Simulation summary

Calculations on Y2PdMn3Sn4 in P-4m2 (with the lattice vectors of Y2PdMn3Ga4) with DFT (r2SCAN) yield a near-Fermi-level density of states (DOS, window half-width ≈ 0.2 eV) of 0.449 states/eV per atom, a spin polarisation in the vicinity of the Fermi level of -33.52 %, a single-crystal elastic constant C11 of 131.0 GPa, a single-crystal elastic constant C12 of 175.3 GPa, a single-crystal elastic constant C13 of 180.3 GPa and a single-crystal elastic constant C33 of 123.4 GPa. With DFT (r2SCAN), we obtain for WCo2Al in Fm-3m a near-Fermi-level density of states (DOS, window half-width ≈ 0.2 eV) of 0.474 states/eV per atom, an average vF of 3.703 10⁵ m/s, a spin polarisation in the vicinity of the Fermi level of 85.71 % and a largest single-site spin moment (m_max) of 1.414 μ_B. With hybrid DFT (HSE06), we obtain for lithium superoxide in P42/mnm a near-Fermi-level density of states (DOS, window half-width ≈ 0.2 eV) of 0.549 states/eV per atom and an energy difference ΔE with respect to the Pnnm phase of 228.9 meV atom⁻¹. Calculations on NbAl8 in I4/mmm with MS2 yield a near-Fermi-level density of states (DOS, window half-width ≈ 0.2 eV) of 0.577 states/eV per atom.